First-principles data

| Crystal | Space group | Case | Method | Remark | Electron affinity [eV] |
|---|---|---|---|---|---|
| TlGaO2 (thallium gallium oxide) | Ima2 | (010) facet, 8.0 Å thick film | DFT (LDA) | - | 2.76 |
| CaIr2O6 (calcium iridium oxide) | P-31m | (11-20) facet, 7.9 Å thick film | hybrid DFT (HSE06) | doubtful: this k-mesh is coarse for a metal | 5.41 |
| K2ThAu2Te4 (potassium thorium gold telluride) | C2/m | (010) facet, 9.1 Å thick film | HSEsol | - | 3.22 |
| CaAgF3 (calcium silver fluoride) | R3c | (11-20) facet, 8.9 Å thick film | HISS | - | 2.62 |
| SnTeS4 | - | neutral Te-on-S antisite (next to 1 Sn and 2 Te) in a sheet, 36-atom supercell | DFT (r2SCAN) | doubtful | 5.15 |
| Pb7S3Se4 | C2/m | (100) facet, 8.6 Å thick film | TM | - | 3.94 |
| WO2Cl2 (tungsten(VI) dichloride dioxide) | - | substitutional S on the Cl site in a sheet, with 25% sulfur | DFT-PBEsol | doubtful | 7.00 |
| MgB2F8 | C2/m | 2D sheet, 2L | DFT (LDA) | - | 2.60 |
| SrAg2Te2 | P-3m1 | (11-20) surface, 9.3 Å film | DFT-PBEsol | - | 3.14 |
| H2Cd2O3 | P-3m1 | sheet, 1 layer | DFT (r2SCAN) | - | 2.46 |
| AuAsO3 | C2/m | (100) facet, 4.8 Å thick film | DFT (r2SCAN) | - | 5.10 |
| RbTlCdSe2 (rubidium thallium cadmium selenide) | C2/m | (010) facet, 8.8 Å thick film | DFT (r2SCAN) | - | 2.07 |
| Hf2N2O | C2/m | (100) facet, 17.7 Å thick film | HSEsol | - | 2.61 |
| CsAuSe3 (cesium gold selenide) | C2/c | (100) facet, 9.1 Å thick film | hybrid DFT (HSE06) | - | 3.03 |
| NiSiSe | Pca21 | (010) surface, 11.4 Å film | DFT (r2SCAN) | - | 5.07 |
| LaBaNO | Pca2_1 | (010) facet, 8.6 Å thick film | DFT-PBEsol | - | 1.05 |
| Sn2S2SeTe | Pm | sheet, 1 layer | v2-sregTM | doubtful | 5.66 |
| MoFr2OCl5 | I4mm | (100) facet, 3.6 Å thick film | DFT (r2SCAN) | - | 4.02 |
| SrGe2I6 | - | neutral I-site vacancy (next to 3 Ge) in a sheet, 27-atom supercell | HSE12s | - | 4.24 |
| MgCdS2 (magnesium cadmium sulfide) | Pmc2_1 | (110) facet, 14.1 Å thick film | TASK | - | 2.63 |
| MgSn7O8 (magnesium tin oxide) | Amm2 | 2D sheet, 2L | DFT (LDA) | doubtful | 2.94 |
| AuAsTe | C2/m | (001) facet, 13.1 Å thick film | hybrid DFT (HSE06) | doubtful | 4.48 |
| KInS (potassium indium sulfide) | Cmcm | (001) facet, 15.0 Å thick film | HISS | - | 2.84 |
| CsNaCd2Sb2 (cesium sodium cadmium antimonide) | P-3m1 | (11-20) facet, 12.1 Å thick film | r2SCAN+D3(BJ)-ATM | - | 2.96 |
| K2MnI5 (potassium manganese iodide) | I4mm | (100) facet, 4.2 Å thick film | DFT (r2SCAN) | - | 5.46 |
| Rb2CuAuCl6 (rubidium copper gold chloride) | I4/mmm | (100) facet, 14.0 Å thick film | hybrid DFT (HSE06) | - | 5.00 |
| ScInS2 (scandium indium sulfide) | - | film, in (11-20) orientation,, approximately 7 Å thick, indexed in the ordered unit cell, with Te on the outermost S sites | DFT-PBEsol | - | 3.97 |
| HgGeSe | P2_1/m | (100) facet, 3.9 Å thick film | HISS+SOC | - | 3.67 |
| Al2B4N5P | R3 | 2D sheet, 2L | rev-vdW-DF2 | doubtful | 4.44 |
| KVCl6 (potassium vanadium chloride) | F-43m | (110) facet, 10.2 Å thick film | DFT (r2SCAN) | - | 6.56 |
| Ba2CaF6 (barium calcium fluoride) | Immm | (010) facet, 8.9 Å thick film | HISS | - | 3.40 |
| Mg3Zn3S5Se | Cm | (010) surface, 17.7 Å film | HSE12 | - | 2.93 |